Computed values

According to isotropic Eliashberg theory in r2SCAN, Ti₂GaGe₃ in Amm2 has a superconducting critical temperature Tc from the isotropic Eliashberg equations of 0.0 K.